Computed values

We ran r2SCAN on tetragonal Cu4 Ga1 Sc1 Ti1 Zn1 (P4/mmm) and found that its Zn 3d electron count per atom (filled states) is 9.9, its Zn 3d-band center vs. EF (occupied states) is -7.23 eV, its Ga 4s electron count per atom (filled states) is 1.3, its Ga 4s-band center vs. EF (occupied states) is -7.39 eV, its Ga 4p electron count per atom (filled states) is 3.0 and its Ga 4p-band center vs. EF (occupied states) is -3.47 eV. When monoclinic Ba2 F4 O3 W1 (Cc) is calculated with GW (G0W0@r2SCAN), the calculated bandgap energy is 6.28 eV. We ran r2SCAN on monoclinic Al2 Ca3 Ni4 (C2/m) (remark: metallic, and in good metals electrons carry most of the heat) and found that its bulk/shear modulus ratio is 2.37, its compressional wave velocity is 5.17 km s⁻¹, its transverse sound velocity is 2.68 km s⁻¹, its vm is 3.00 km s⁻¹, its Debye temperature is 336 K and its κL,min is 0.83 W/m-K. We ran r2SCAN on Sc4CuGaO (Cmcm) and found that its bare plasma frequency ωpl is 0.67 eV, its rms band velocity at the Fermi level is 2.04 ×10⁵ m/s, its bulk resistivity × electron mean free path is 267 ×10⁻¹⁶ Ω m², its minimum plasma frequency is 0.46 eV, its largest principal value of ωp is 0.93 eV and its ρ0λ along the best axis is 139 ×10⁻¹⁶ Ω m². When tetragonal Ca1 Ga2 Zn6 (P4/mmm) is calculated with r2SCAN, the unscreened Drude plasma frequency ħω_p is 6.73 eV, the minimum principal-axis bare plasma energy ħω_p,min is 6.48 eV, the lowest plasmon energy is 12.82 eV, the plasmonic quality factor −ε1/ε2 at 633 nm is 0.29, the opaque-surface solar absorptance α_sol is 31 % and the luminous transmittance T_lum for a 10 nm thin film is 14 %. We ran r2SCAN on LaPt2In2 (I4/mmm) and found that its D(EF) with spin-orbit interaction is 0.66 per eV per atom. When orthorhombic Ca1 F3 H1 (Cmce) is calculated with r2SCAN, the abs(CQ) for H is 0.061 MHz and the H NQR frequency ν_NQR (highest line) is 0.047 MHz. In experiments on Si1 V2 (phase not stated), the density is 5.48 g/cm³ (288 to 298 K). We ran r2SCAN on orthorhombic Si1 V2 (Pnma) and found that its G-modulus is 116 GPa, its modulus of elasticity is 274 GPa, its negative ratio of transverse to axial strain is 0.18, its mass density is 5.41 g/cc, its modulus of hydrostatic compression is 142 GPa and its universal anisotropy index A^U is 0.39.